DFT results

| Crystal | Space group | Theory | Remark | Magnetization M [μB/atom] |
|---|---|---|---|---|
| BiIrRh3Sb3 | Pm | DFT-r2SCAN | - | 0.00 |
| AlTaO4 | C2/m | DFT-PBE | - | 0.00 |
| FeK2S2F | P-3m1 | DFT-r2SCAN | - | 0.00 |
| Gd6S11 | C2 | DFT-PBE | - | 0.00 |
| P2Cl5IBr2 | Cm | r2SCAN+D4 | - | 0.00 |
| In2SbAs | I-42d | HSE06+D3 | - | 0.00 |
| ordered Mg0.6Cd0.4S | C2 | r2SCANh | - | 0.00 |
| CaB2O4 | Cc | DFT-PBE | - | 0.00 |
| Rh2LuSb | Fm-3m | DFT-r2SCAN | - | 0.00 |
| Re2O5 | C2/c | DFT-PBE | - | 0.00 |
| gamma-FeLiO2 | - | DFT-r2SCAN | - | 0.00 |
| CuCs2Sb | Cmcm | HSEsol | - | 0.00 |
| Zr8H9 | R32 | DFT-PBEsol | - | 0.00 |
| PbYCl5 | C2 | r2SCAN+rVV10 | - | 0.00 |
| CaBaP2S6 | P21 | DFT-PBE | - | 0.00 |
| Cs2PoF6 | P-3m1 | DFT-HSE06 | - | 0.00 |
| TlSe-type TlInS2 | I4/mcm | r2SCAN+rVV10 | - | 0.00 |
| SrGdCrO4 | C2/m | DFT-r2SCAN | - | 1.00 |
| Li3PO2F4 | Amm2 | DFT-HSE06 | - | 0.00 |
| monoclinic CuF2 | - | DFT-HSE06 | - | 0.00 |
| Pt3CeB | P4mm | DFT-PBE | - | 0.13 |
| KAs2Te | P21/m | r2SCANh | - | 0.00 |
| LaMn6GeO12 | P-1 | DFT-r2SCAN | the magnetic order is undecided | 0.05 |
| FeTlO2 | R-3c | DFT-r2SCAN | - | 0.00 |